| Crystal | Symmetry | Case | Functional | Remark | Result |
|---|---|---|---|---|---|
| half-Heusler TaPtGa | - | temperature: 300 | r2SCAN | - | largest principal value of the r2SCAN BTE lattice thermal conductivity tensor at room temperature 30.41 W m⁻¹ K⁻¹; average lattice thermal conductivity κL at room temperature without isotope scattering (Boltzmann transport equation, r2SCAN) 30.89 W m⁻¹ K⁻¹; relative weight of four-phonon processes in the scattering of heat-conducting phonons at room temperature (r2SCAN Boltzmann transport) 5.0 %; Λ at κ_cum/κL = 0.5 (r2SCAN phonon BTE, 300 K) 86.6 nm; κph,a (300 K, r2SCAN BTE) 30.41 W m⁻¹ K⁻¹; κph(300 K) parallel to b from the Peierls–Boltzmann equation at the r²SCAN level 30.41 W m⁻¹ K⁻¹ |
| LiIn3GaP3TeS | P2 | - | r2SCAN+rVV10 | - | largest principal value of the r2SCAN BTE lattice thermal conductivity tensor at room temperature 10.81 W m⁻¹ K⁻¹ |
| Mn2TiO6 | P42/mnm | temperature: 300 | r2SCAN | without scattering by spins | largest principal value of the r2SCAN BTE lattice thermal conductivity tensor at room temperature 26.22 W m⁻¹ K⁻¹; average lattice thermal conductivity κL at room temperature without isotope scattering (Boltzmann transport equation, r2SCAN) 20.17 W m⁻¹ K⁻¹; κph,a (300 K, r2SCAN BTE) 16.93 W m⁻¹ K⁻¹; κph(300 K) parallel to b from the Peierls–Boltzmann equation at the r²SCAN level 16.93 W m⁻¹ K⁻¹; c-axis lattice thermal conductivity at room temperature from the Boltzmann transport equation with r2SCAN 26.22 W m⁻¹ K⁻¹ |
| cubic cesium hafnium selenide (Cs4HfSe4) | P-43n, No. 218 | temperature: 300 | r2SCAN+rVV10 | - | largest principal value of the r2SCAN BTE lattice thermal conductivity tensor at room temperature 0.32 W m⁻¹ K⁻¹; average lattice thermal conductivity κL at room temperature without isotope scattering (Boltzmann transport equation, r2SCAN) 0.32 W m⁻¹ K⁻¹; relative weight of four-phonon processes in the scattering of heat-conducting phonons at room temperature (r2SCAN Boltzmann transport) 11.0 %; Λ at κ_cum/κL = 0.5 (r2SCAN phonon BTE, 300 K) 13.9 nm; κph,a (300 K, r2SCAN BTE) 0.32 W m⁻¹ K⁻¹; κph(300 K) parallel to b from the Peierls–Boltzmann equation at the r²SCAN level 0.32 W m⁻¹ K⁻¹ |